Computed values

Crystal & Case & Method & Remark & Result \\
\hline
sublimation Al2(C5H9O2)2(C4H9)4(s) → Al2(C5H9O2)2(C4H9)4(g) (C5H9O2 has SMILES [O-]CC1CCCO1, C4H9 has SMILES [CH2-]C(C)C) & molecular crystal, SG P$\bar{1}$, 1 f.u./primitive cell & PBE0-D4//rev-vdW-DF2 & the same calculation in rev-vdW-DF2 missed its lab check on differences between like compounds & static sublimation energy (no vibrations) 148.4 kJ/mol; sublimation enthalpy at 298 K (estimated as the static energy minus 2RT) 143.4 kJ/mol; D4 dispersion part of the static sublimation energy 163.0 kJ/mol \\
clean silicon (001) 2×1 surface with one arsenic atom in the nearest like top-layer site not bonded to the site & reaction Si2H6(g) → Si2H5* + H* (dissociative adsorption) at the two atoms of one dimer (bare Si and bare Si), 2.36 nm² supercell & transition-state theory on RPBE//r²SCAN+rVV10 & r2SCAN+rVV10 missed its lab check on barriers & log10 of the rate of crossing the barrier in s⁻¹ (from the gas at 1 Torr, per free site, 400 °C) -1.7; log10 of the rate of crossing the barrier in s⁻¹ (from the gas at 1 Torr, per free site, 600 °C) -1.0; log10 of the rate of crossing the barrier in s⁻¹ (from the gas at 1 Torr, per free site, 800 °C) -0.5; log10 of the rate of crossing the barrier in s⁻¹ (from the gas at 1 Torr, per free site, 1000 °C) -0.2 \\
Ru(0001) + 1.0 F nm⁻² (terrace) & etch step *RuF4 + *F → RuF5(g) (the Ru is an adatom, and takes F from the terrace), 1.01 nm² supercell & RPBE//r²SCAN+rVV10 & not checked against measurements; other bonds change too; the open-shell product is less sure & overall barrier (largest rise from any state to a later one, desorption included) 2.94 eV \\
bare Rh(111) & C atom (in CH3AlCl; bonded to 3 H and Al) of reacted AlMe2Cl (split into CH3AlCl (on Rh) and CH3 (on Rh)), coverage 1.01 per nm² & r²SCAN on r²SCAN+rVV10 geometries & other products may be lower & Bader charge of C (ground state) -0.73 e; Bader charge of C (with the core hole, counting its charge) -1.34 e; adsorbate's gain of Bader electrons with the core hole (which overstates the charge transfer) 0.54 \\